Formula; Space group; Case; Method; Remark; Result
Br⁻ binding to [AuBr2(H2O)2]⁺ in water (giving [AuBr3(H2O)] + H2O); -; -; PBE0-D3(BJ)/SMD//B3LYP-D4 with 12 explicit outer waters; "the same calculation in ωB97M-V/SMD missed its lab check; the method's mean absolute error on like measurements is 2.2 log units"; log10 of the binding constant at 25 °C 5.9
AlI2 adsorbate on γ-phase TiAl(110) with Al termination; -; -; rev-vdW-DF2; -; "net Bader charge on the adsorbate -0.76 e; work function change on adsorption (one adsorbate per 1.37 nm²) 0.26 eV; highest harmonic wavenumber of the adsorbate 311 cm-1"
Cl-covered Ge(111); -; "reaction H2(g) + Cl* → H* + HCl(g) (exchange with a surface group; the two bonds swap partners) at a surface Ge atom, 1.25 nm² cell"; transition-state theory on HSE06-D3(BJ)//r2SCAN+rVV10 with a CCSD(T) cluster correction; not checked against measurements; "log10 of the rate of crossing the barrier in s⁻¹ (from the gas at 1 Torr, per free site, 300 °C) -16.6; log10 of the rate of crossing the barrier in s⁻¹ (from the gas at 1 Torr, per free site, 400 °C) -13.5; log10 of the rate of crossing the barrier in s⁻¹ (from the gas at 1 Torr, per free site, 500 °C) -11.3"
gaseous SiMe(OH)3; -; name: trihydroxy(methyl)silane; ωB97M-V//ωB97X-D3(BJ); not checked against measurements; "vertical ionization energy 11.19 eV; adiabatic ionization energy 9.93 eV"
Si(100)-2×1 with the dangling bond of every dimer atom saturated by one H; -; "etch step (*Si)2(*SiH)CH + F2(g) → (*Si)2CHF + *SiHF (F2 breaking the C-Si dimer bond; C in place of the reacting Si atom), 1.18 nm² cell"; r2SCAN+rVV10; the product probably lies well above its usual form; change in the cell's outward dipole (after the step, with any gaseous product gone, from the surface before the step) -0.11 e Å
o-HfO2 (Pca2₁, polar); -; (101) film at -2% biaxial strain, uniform polarization reversal through the tetragonal structure; r2SCAN+rVV10; -; "mean travel of the anions relative to the cations 0.597 Å; effective charge of an anion over its travel -1.96 e"
Σ29 (730)[001] symmetric tilt grain boundary in bcc Mo; -; -; LAK + Landauer transport; the same calculation in r2SCAN missed its lab check; "specific resistance 1.17 fΩ m²; mean electron reflection probability 58.0 %; Landauer conductance per area 0.4938 ×10¹⁵ S/m²"
amorphous In-Ga-Zn oxide (In:Ga:Zn = 2:1:1); -; "In atom (bonded to 5 O; 3.61 Å from the defect) at an O vacancy (charge 0; the missing O was bonded to 4 In; nearest metals In at 1.7 Å, In at 1.9 Å, In at 2.4 Å, In at 2.7 Å and In at 3.6 Å)"; LAK on r2SCAN geometries; "such values missed their lab check, which had only other elements; a learned potential made the glass"; quadrupole coupling C_Q of ¹¹⁵In 161 MHz
InGaZnO4 (amorphous); -; "In atom (neighbours O at 2.09, 2.17, 2.25, 2.26 and 2.50 Å; nearest metal Zn at 3.22 Å; 2.15 Å from the defect) with the most spin in its sphere at an O vacancy holding one H (charge 0; as H on metal; the missing O was bonded to 2 In, 1 Ga and 1 Zn; nearest metals In at 1.9 Å, In at 2.1 Å, Zn at 2.2 Å, Ga at 3.3 Å and Ga at 3.4 Å)"; HSE06 on r2SCAN geometries; "a learned potential made the glass; it may ionize in a larger cell; this form is never the stable one in HSE06"; "net s spin on the atom (in its PAW sphere) 0.136 electrons; net p spin on the atom (in its PAW sphere) 0.076 electrons; net d spin on the atom (in its PAW sphere) 0.007 electrons"
aqueous equilibrium [MoO3(H3SiO4)]⁻ + H4SiO4 ⇌ [MoO2(H3SiO4)2(OH)]⁻; -; ligand, in any protonation state: silicate; ωB97M-V/SMD//B3LYP-D4 with no outer waters; not checked against measurements, and ωB97M-V/SMD's mean absolute error on binding constants is 8.1 log units; "log10 of the equilibrium constant at 25 °C -6.1; standard Gibbs energy of reaction at 25 °C 34.8 kJ/mol"
bond scission of adsorbed CH3NHC that gives CH3NC* and H* on iridium (111); -; -; RPBE//rev-vdW-DF2; not checked against measurements; reaction energy (each species adsorbed separately) 0.17 eV
amorphous phase of Al2O3; -; reaction Al-O + H2O → Al-OH + H-O of one molecule with one Al-O bond, mean over 3 typical bonds; rev-vdW-DF2 on r2SCAN+rVV10 geometries; "the same calculation in r2SCAN+rVV10 missed its lab check on reaction energies; a learned potential made the glass; the search is unsure in glasses with a metal; many such bonds gave no path; at some sites the attacked bond doesn't fully break; at some sites it includes a lasting rearrangement of the glass"; reaction energy (from the free gas and the empty glass, negative if favourable) 0.73 eV
palladium adatom on copper (111); -; -; r2SCAN+rVV10; this method missed its lab check on metal adatoms; adsorption energy from the free atom (negative if bound) -3.548 eV
gaseous ZnHEt; -; -; PBE0-D3(BJ); -; "dipole moment 0.60 D; HOMO energy -7.08 eV; theoretical HOMO-LUMO gap 6.60 eV; zero-point energy 185.5 kJ/mol; standard entropy at 298 K 297 J/(mol K); harmonic wavenumber of the strongest infrared band 1926 cm-1"
Mo2N; I41/amd; Ti diffusion via vacancies, on Mo's site, paired with a vacancy of Mo; r²SCAN; -; "Bader charge of Ti (at the transition state) 1.52 e; magnetic moment of Ti (at the transition state) 0.01 μB; relaxation volume (at the transition state) 0.4 Å³; shortest Ti-N distance (at the transition state) 1.99 Å"
amorphous In-Ga-Zn oxide (In:Ga:Zn = 1:4:1); -; Ga atom (bonded to 4 O at 1.79 to 1.89 Å), defect-free, quenched sample 1; LAK on r2SCAN geometries; "such values missed their lab check; a learned potential made the glass"; quadrupole coupling C_Q of ⁷¹Ga 16.4 MHz
Mg and Mo co-doped wurtzite GaN (12.5% and 4.17% of cation sites, respectively); -; stress-free, one quasi-random Ga40Mg6Mo2N48 cell, single domain; r2SCAN+rVV10; -; "clamped-ion piezoelectric constant e33 -0.80 C/m²; internal-strain part of the piezoelectric constant e33 1.79 C/m²; clamped-ion elastic constant C33 426 GPa"
monoclinic ZrO2; P21/c; Si on Zr's site next to interstitial O, charge 0, at a 3-fold site of O, C1 symmetry, atom: the defect's O, with 1 O, 1 Si and 1 Zr as neighbours; r²SCAN; the structure may be metastable in r2SCAN; "single-atom (Einstein) wavenumber (stiffest axis, with all other atoms held) 749 cm-1; single-atom (Einstein) wavenumber (middle axis, with all other atoms held) 519 cm-1; single-atom (Einstein) wavenumber (softest axis, with all other atoms held) 292 cm-1"
the gas-phase ligand exchange Ir(acac)(CO)2 + BCl3 → IrCl(CO)2 + BCl2OC(CH3)(CHC(CH3)(O)); -; acac: acetylacetonate; r2SCAN-D4//ωB97X-D3(BJ); not checked against measurements; transition-state enthalpy at 298 K (relative to the separated reactants, singlet path, step 2 of 2) -7.5 kJ/mol
substrate-free Hf0.5Zr0.5O2 film with a thickness of 5 cation layers, cut parallel to the (111) plane of the polar Pca21 crystal; -; polar axis c, Hf and Zr in alternate planes, with 1 × (O replaced by N on the positive face and O replaced by F on the negative face) per 45 Å² cell; r2SCAN+rVV10; "not checked against measurements; the k-mesh can miss a band edge"; "electron affinity (from the bulk band edge, polarization's positive face) 2.35 eV; electron affinity (from the bulk band edge, polarization's negative face) 2.61 eV"
CHCHCHCHCHCO/Rh(111) adsorption system; -; -; r2SCAN+rVV10//rev-vdW-DF2; "the same calculation in rev-vdW-DF2 missed its lab check; the slab's lower magnetic state isn't used"; formation energy (against CH4(g), H2O(g) and H2(g)) 5.78 eV
ScCu2Si2; I4/mmm; r2SCAN structure; r²SCAN; -; "ballistic conductance per area (across the (001) plane) 0.388 ×10¹⁵ S/m²; ballistic conductance per area (across the (100) plane) 0.415 ×10¹⁵ S/m²; ballistic conductance per area (across the (110) plane) 0.401 ×10¹⁵ S/m²; ballistic conductance per area (across the (101) plane) 0.416 ×10¹⁵ S/m²; ballistic conductance per area (across the (111) plane) 0.399 ×10¹⁵ S/m²"
anatase TiO2; I41/amd; interstitial P; DD-RSH-CAM; "a lower state may be missing; an unsure finite-size correction; this method missed its lab check on levels"; emission width at 300 K (hole capture at charge +4) 0.80 eV
regular Si-Si bond with added 2 F near the interface of SiO2 on Si(001) (model 3); -; 1.6 Å into the Si from interface 1; HISS; "one site in one model; not checked against measurements"; "binding energy (positive if bound) relative to 2 free F atoms (charge 0 before and after) 9.43 eV; binding energy (positive if bound) relative to 2 free F atoms (Fermi level at the VBM of Si) 9.43 eV; binding energy (positive if bound) relative to 2 free F atoms (Fermi level at mid-gap of Si) 9.43 eV; binding energy (positive if bound) relative to 2 free F atoms (Fermi level at the CBM of Si) 9.43 eV"